DFT results

[DFT (r2SCAN)] Cu in Fm-3m, ordered alloy with La on 1 of 16 Cu sites, neutral Cu15La cell of symmetry Im-3m, in tension along [110], other stresses relaxed: d(Cu–Cu) (most elongated Cu–Cu bond, tensile strain ε = 5.6%) = 3.025 angstrom, d(Cu–Cu) (most elongated Cu–Cu bond, tensile strain ε = 6.2%) = 3.050 angstrom, d(Cu–Cu) (most elongated Cu–Cu bond, tensile strain ε = 7.5%) = 3.096 angstrom